Computed values

Task: estimate the r2SCAN, without spin-orbit coupling, over all directions result for BeB2C2 in Pmmn, no. 59.
Answer: electron effective mass 0.20 electron masses

Q: What does r²SCAN give for the zinc beryllium telluride Zn3BeTe4 in P-43m, no. 215?
A: The electron effective mass is 0.25 electron masses.

Task: estimate the HSE06 with spin-orbit coupling where it matters, over all directions result for GaGeO3 in P-31m, no. 162.
Answer: electron effective mass 0.30 electron masses

Task: estimate the r2SCAN+rVV10, without spin-orbit coupling, over all directions result for the yttrium indium telluride YInTe3 in R3m, no. 160.
Answer: electron effective mass 0.40 electron masses

Task: estimate the HSE06 with spin-orbit coupling where it matters, over all directions result for the thallium cadmium tin sulfide Tl2CdSnS4 in I-42m, no. 121.
Answer: electron effective mass 0.45 electron masses

Q: What does HSE06 with spin-orbit coupling where it matters give for C2N2 in Pbca, no. 61?
A: The electron effective mass is 2.12 electron masses.

Q: What does HSE06 without spin-orbit coupling, over all directions give for Ta2BiO6F in Imma, no. 74 (carriers: electrons)?
A: The electron effective mass is 0.65 electron masses.

Q: What does r2SCAN, without spin-orbit coupling, over all directions give for YAP (AlYO3)?
A: The electron effective mass is 2.04 electron masses.

Q: What does HSE06 with spin-orbit coupling where it matters, over all directions give for Li2SbF5 in Cm, no. 8?
A: The electron effective mass is 1.69 electron masses.

Task: estimate the r2SCAN, without spin-orbit coupling, over all directions result for chalcopyrite MgSiAs2.
Answer: electron effective mass 0.36 electron masses

Q: What does HSE06 with spin-orbit coupling where it matters, over all directions give for chalcopyrite SnCdP2?
A: The electron effective mass is 0.09 electron masses.
Experimentally, SnCdP2 (I-42d) has an electron mass of 0.036 m_e (chalcopyrite, 300 K).

Q: What does HSE06 with spin-orbit coupling where it matters give for GeAs4Se7 in P-3m1?
A: The electron effective mass is 0.22 electron masses.

Task: estimate the HSE06 with spin-orbit coupling where it matters, over all directions result for Bi2GeO5 in Cmc21, no. 36.
Answer: electron effective mass 0.56 electron masses

Q: What does r2SCAN+rVV10, without spin-orbit coupling, over all directions give for ordered Cd0.8Zn0.2S in R3m, no. 160?
A: The electron effective mass is 0.17 electron masses.

Task: estimate the r2SCAN+rVV10, without spin-orbit coupling, over all directions result for GeAs2S6 in R3.
Answer: electron effective mass 0.30 electron masses

Q: What does r2SCAN, without spin-orbit coupling, over all directions give for the zirconium molybdenum oxide ZrMo2O8 in C2/c, no. 15?
A: The electron effective mass is 1.96 electron masses.